formula  symmetry  system  functional  remark  ΔE_sub [eV]
MgO6Si2Zn  R3  antimony on the silicon site (SbSi) (site 1 of 2), site fraction 1/8  PBEsol  doubtful  6.71